{"formula": "RbLi2AcBi2", "sg": "P-3m1", "case": "(11-20) surface, 9.8 Å film", "xc": "PBEsol", "conduction band minimum below the vacuum level [eV]": 2.74}
{"formula": "Co3Ni2Al5", "case": "thin (101)-oriented layer, ≈11-Å-thick layer, film plane {510} in the underlying cubic frame, outermost Al exchanged for Si", "xc": "PBEsol", "DOS near EF (about ±0.2 eV) [states/eV per atom]": 0.578, "near-EF spin polarization [%]": -6.79, "largest local magnetic moment (spin contribution) [μB]": 1.239}
{"formula": "monoclinic MgBeCd2Te4", "sg": "Cm", "xc": "HSE06", "computed E_gap [eV]": 2.22}
{"formula": "tetragonal Ca4YSe5(100) surface", "sg": "I4/m", "case": "d_slab = 9.2 Å", "xc": "r2SCAN", "⟨dNN⟩ [angstrom]": 2.847, "vertical distance between the film's topmost and bottommost nuclei [angstrom]": 8.624, "separation of the closest pair of atoms [angstrom]": 2.742}